Calculated properties

HfVTi2S8 in P3m1, on the lattice of HfZrTi2S8 by rVV10 (remark: without LO-TO splitting) => highest-frequency Γ mode without LO–TO splitting 332 cm^-1
GeIrSi in Pmn21 by SCAN => DOS near EF (about ±0.4 eV) 0.357 states/eV per atom